Simulation summary

compound & system & method & remark & charge transition level above the Si VBM for 0 → +1, at the fixed geometry of the initial charge state [eV] & Franck-Condon relaxation energy in charge state +1 after the vertical transition from 0 [eV] & configuration-coordinate difference ΔQ between the +1 and 0 charge states [amu^½ Å] \\
\hline
H_i close to the Si(001)–Si3N4 boundary & 0.4 Å deep in the amorphous Si3N4 measured from interface #1, number of bonds: 1 to N for charge +1 e, 1 to Si for charge -1 e & hybrid DFT (HSE06) & one site in one model; one charge is only metastable; its rebonding leaves an atom further out short of a bond; its depth differs with its charge; this method missed its lab check; includes rebonding & 0.12 & 1.61 & 6.0 \\